We ran a learned potential, quasi-harmonic to first order, on a structure that the potential relaxed and DFT didn't on OsSi (P213, no. 198) and found that its thermal expansion coefficient along the c axis at 300 K from a machine-learned potential is 4.7 ×10⁻⁶ K⁻¹.
When the (11-2) surface of AcInBiSb (P21/m) is calculated with r²SCAN, the surface energy γ is 0.52 J/m^2.
We ran r²SCAN on Ta14Zn19Te18S4 (P-4m2, no. 115) and found that its atomic volume is 25.9 Å^3/atom.
We ran r²SCAN on Sc3SeS2 (P-3m1) and found that its atomic volume is 18.6 Å^3/atom.